Simulation summary

Formula & Space group & System & Method & Result \\
\hline
monoclinic In$_{2}$GaAlN$_{4}$ & Pm, monoclinic & - & HSE06@PBE & theoretical width of the largest electronic gap close to E$_{F}$ 1.577 eV; theoretical E$_{LUMO}$ − E$_{HOMO}$ 1.577 eV \\
monoclinic Ba$_{2}$LaNbO$_{6}$ (010) & C2/m, monoclinic & 12.1 Å thick film & GGA-PBEsol & surface energy 1.0 J/m^2 \\